First-principles data

When a Ni atom occupying an Al lattice site (next to 10 Al) in LaMnAl$_{11}$ in P$\bar{1}$, triclinic (on 1 of 22 sublattice sites) is calculated with HSE06, the mean density of states in a window of roughly ±0.4 eV centred on E$_{F}$ is 0.332 states/eV per atom. We ran LDA on a neutral As-on-Ga antisite (site 2 of 7) in Ga7P2As4Sb in Cm (42-atom cell, from the pure elements) (remark: doubtful: it includes the strain energy of another functional's geometry) and found that its formation energy is 1.95 eV. We ran HSE06 on Sr$_{2}$ScPt$_{4}$Zn$_{3}$ in C222, orthorhombic and found that its mean density of states in a window of roughly ±0.4 eV centred on E$_{F}$ is 0.354 states/eV per atom. We ran r2SCAN+rVV10+SOC on an In atom occupying an Y lattice site (site 3 of 3) in Y$_{5}$ScN$_{6}$ in C2/m, monoclinic (on 1 of 15 sublattice sites) and found that its calculated largest energy gap near the Fermi level is 0.693 eV and its calculated HOMO-LUMO energy gap ΔE$_{HL}$ is 0.693 eV. We ran LDA on Zr3Pt2NiAl3 in P-62m and found that its mean density of states in a window of roughly ±0.4 eV centred on E$_{F}$ is 0.471 states/eV per atom. We ran LDA on Ti4CoAg in P4/mmm and found that its mean density of states in a window of roughly ±0.2 eV centred on E$_{F}$ is 0.783 states/eV per atom and its largest local spin magnetic moment μ$_{spin}$ is 0.003 μB. When a neutral In-on-Pd antisite (next to 4 In and 8 Pd) in HfPd6In in P4/mmm (32-atom cell, from the pure elements) is calculated with PBEsol+SOC, the formation energy is -0.15 eV. When the (101) surface of Sc2NiAl4Ge2 in I4/mmm (7.8 Å film) is calculated with r²SCAN, the surface formation energy is 1.36 J/m2. When MgCo$_{5}$Ga$_{4}$ in P4/mmm, tetragonal is calculated with HISS, the calculated band gap E$_{g}$ is 0.00 eV. We ran HISS on Rh in Fm-3m and found that its mean density of states in a window of roughly ±0.4 eV centred on E$_{F}$ is 0.855 states/eV per atom. We ran rev-vdW-DF2 on the (110) surface of ScTiIrNi in F-43m (4.4 Å film) (remark: doubtful: it includes the strain energy of another functional's geometry) and found that its surface formation energy is 1.63 J/m2. We ran r²SCAN on a Zn atom occupying an Al lattice site in Mg$_{2}$AgAlTe$_{4}$ in I$\bar{4}$2m, tetragonal (on 1 of 5 sublattice sites) and found that its lattice parameter along the a axis is 6.427 angstrom, its lattice parameter c is 12.48 angstrom, its average nearest-neighbor distance at the 4-coordinate dopant site is 2.645 angstrom and its atomic volume change ΔΩ/Ω$_{0}$ is -0.180 %. We ran r²SCAN on the (010) Ge$_{5}$Si surface in P2$_{1}$/m, monoclinic (d$_{slab}$ = 4.0 Å, hydrogen termination) and found that its IP is 5.06 eV. We ran HSE06 on an Au atom occupying a Co lattice site in HfCo$_{2}$Al$_{5}$ in I4/mmm, tetragonal (on 1 of 8 sublattice sites) and found that its substitutional energy is 0.75 eV. We ran r²SCAN on CdZn$_{4}$S$_{4}$Se in I$\bar{4}$m2, tetragonal and found that its calculated largest energy gap near the Fermi level is 2.092 eV and its calculated HOMO-LUMO energy gap ΔE$_{HL}$ is 2.092 eV. We ran PET-OMat-S (machine-learned potential) on a neutral S vacancy (site 6 of 9) in a sheet of W2Mo3S9Se (30-atom cell, from the pure elements) and found that its formation energy is 3.04 eV.